DFT results

| formula | symmetry | functional | result |
|---|---|---|---|
| thiospinel CuV2S4 | - | revPBE | spin moment per Cu atom 0.00 μB; spin moment per V atom 1.23 μB |
| yttrium barium copper oxide | Pmmm, no. 47 | HSEsol | spin moment per Cu atom 0.64 μB |